We ran DFT-PBEsol on trigonal Sr3As2 (0001) (space group P-3m1) (20.2 Å slab) and found that its specific surface energy is 0.43 J/m2.
We ran WC on Sc3S4 (space group Cmmm) and found that its average DOS within approximately ±0.4 eV of the Fermi level is 0.287 states/eV per atom, its G_VRH is 56.52 GPa, its isotropic Young's modulus in the Voigt–Reuss–Hill (VRH) scheme is 137.8 GPa and its Hill-averaged Poisson ratio is 0.219.
We ran DFT (r2SCAN) on monoclinic Mg3Au2Zn4 (010) (space group C2/m) (8.5 Å slab) (remark: doubtful) and found that its average DOS within approximately ±0.2 eV of the Fermi level is 0.452 states/eV per atom.
We ran DFT-PBEsol on a (100) film of CaAgCuSi2 (about 8 Å thick, with Zn for the outermost Ag) and found that its average nearest-neighbor distance is 2.508 Å, its vertical height h between the lowest and highest atoms is 6.436 Å and its distance from a substituted site to the nearest host atom in the film is 2.389 Å.
When monoclinic SiGeO4 (space group C2) is calculated with DFT (r2SCAN), the ρ_calc is 3.317 g/cc, the average nearest-neighbor distance is 1.645 Å, the a is 10.40 Å, the b-axis length is 11.04 Å, the c lattice constant is 4.868 Å and the β angle of the conventional unit cell is 117.8 degrees.
When tetragonal TiMo2Ga2 (100) (space group P4/mbm) (10.0 Å slab) is calculated with hybrid DFT (HSE06) (remark: doubtful: it includes the strain energy of another functional's geometry), the specific surface energy is 2.92 J/m2.
When an Al-on-Si substitution (AlSi) (next to 6 Sc and 3 Zr) in trigonal ScZrSi (space group P31m) (1/18 substitution) is calculated with DFT-PBEsol, the substitutional energy is 1.78 eV.
When Hf4SSeTe6 (space group Pm) is calculated with SevenNet-0+D3(BJ) (machine-learned potential), the G_VRH is 14.83 GPa, the isotropic Young's modulus in the Voigt–Reuss–Hill (VRH) scheme is 39.73 GPa and the Hill-averaged Poisson ratio is 0.340.
We ran DFT (LDA) on a Zn-on-Sn substitution (ZnSn) in cubic Rh3Sn (space group Pm-3m) (11.1% Zn-doped) and found that its average DOS within approximately ±0.4 eV of the Fermi level is 1.134 states/eV per atom.
We ran DFT (r2SCAN) on a Nb-on-Pt substitution (NbPt) in rhombohedral Sn3PtS7Te (space group R3m) (1/4 substitution) and found that its a is 7.583 Å, its c lattice constant is 17.73 Å, its ⟨d_NN⟩ (dopant site, 6-fold coordination) is 2.510 Å and its lattice volume change on a per-atom basis is 0.325 %.
When tetragonal RhSn2 (101) (space group I4/mcm) (8.5 Å slab) is calculated with BEEF-vdW (remark: doubtful), the average DOS within approximately ±0.2 eV of the Fermi level is 0.565 states/eV per atom.
We ran hybrid DFT (HSE06) on the (010) surface of MgHgS2 (space group Pmc21) (14.0 Å film) and found that its calculated min. direct gap is 2.444 eV.
We ran PBEsol+DMFT on tetragonal Cr3Ru (110) (space group P4/mmm) (4.0 Å slab) and found that its calculated bandgap is 0.00 eV. As measured, bulk Cr3Ru (Cr3Si type, Pm-3n) has a band gap of 0 eV (a metal, no gap).
When a neutral Ca monovacancy (VCa) (9-fold site) in orthorhombic Ca5Cu2In (space group Fmmm) (32-atom simulation cell, with respect to the elemental phases) is calculated with DFT-PBEsol, the E_f is 1.77 eV.
We ran MVS on Hf substituting for Ta in TaAu5 (space group Amm2) (1 in 6) and found that its average DOS within approximately ±0.4 eV of the Fermi level is 0.470 states/eV per atom.
We ran hybrid DFT (HSE06) on the (010) surface of SrPt2As2 (space group P21/c) (6.7 Å film) and found that its calculated bandgap is 0.00 eV. As measured, bulk SrPt2As2 (incommensurate orthorhombic variant of CaBe2Ge2 type) has a band gap of 0 eV (a metal, no gap).
When stannite Cu2CdGeSe4 (space group I-42m) is calculated with DFT (LDA), the volume is 22.1 Å³ per atom.
When a neutral Rb vacancy (17-fold site) in Rb2ZnAsH (space group P21/m) (30-atom cell, from the pure elements) is calculated with r²SCAN+D4, the E_f is 2.35 eV.
When tetragonal NbRu5Al4 (110) (space group P4/mmm) (6.4 Å slab) is calculated with hybrid DFT (HSE06), the work function is 4.70 eV.
When monoclinic CdHg4S2Te3 (space group Cm) is calculated with Stillinger-Weber (force field), the volume is 30.0 Å³ per atom.
When a neutral Ba monovacancy (VBa) in cubic BaOsO3 (space group Pm-3m) (35-site supercell) is calculated with DFT-PBEsol (remark: doubtful), the net magnetic moment of the simulation cell (spin only) is 3.092 μ_B.
We ran SG4 on hexagonal Ag2V3S6Te (10-10) (space group P-62m) (14.1 Å slab) and found that its work function is 4.54 eV.
When the (100) surface of ZrAsS (space group Immm) (3.6 Å film) is calculated with r²SCAN+SOC, the work function is 3.93 eV.
When monoclinic Li2ScMnS4 (space group P2/m) is calculated with DFT (r2SCAN), the a is 6.211 Å, the b-axis length is 3.640 Å and the c lattice constant is 6.381 Å.
When a Pd-on-Au substitution (PdAu) in trigonal PtAuGa2 (space group P-3m1) (1/9 substitution) is calculated with PET-OMAD-S (machine-learned potential), the substitutional energy is -0.63 eV.
We ran PET-MAD-S 1.6 (machine-learned potential) on rhombohedral CsBr3 (11-20) (space group R-3m) (9.6 Å slab) and found that its specific surface energy is 0.09 J/m2.
We ran TASK on Pb substituting for Bi (site 2 of 3) in AgBi3O4Br2 (space group Amm2) (1 in 9) and found that its net magnetic moment of the simulation cell (spin only) is 0.998 μ_B and its maximum atom-resolved spin moment is 0.428 μ_B.
We ran DFT (r2SCAN) on the (110) surface of V2Ni3 (space group Cmcm) (8.3 Å film) and found that its average DOS within approximately ±0.2 eV of the Fermi level is 0.764 states/eV per atom, its spin polarisation near the Fermi level is 28.62 % and its maximum atom-resolved spin moment is 1.399 μ_B.
When Sn substituting for Si (site 4 of 4) in Ti3Mo2Si3 (space group Amm2) (16.7% Sn) is calculated with SCAN+rVV10, the average DOS within approximately ±0.4 eV of the Fermi level is 0.661 states/eV per atom.
We ran DFT-PBEsol on triclinic Al3Ga3N5P (space group P1) and found that its average electron effective mass is 0.21 m_0.
We ran DFT (r2SCAN) on a neutral Zr antisite on the Sn site (ZrSn) in a sheet of ZrSn2Se6 (36-atom simulation cell, with respect to the elemental phases) and found that its E_f is -3.64 eV.
We ran vdW-DF3-opt1 on CsCl-type YAl and found that its average DOS within approximately ±0.2 eV of the Fermi level is 0.374 states/eV per atom and its average electron speed at the Fermi level is 5.416 10⁵ m/s.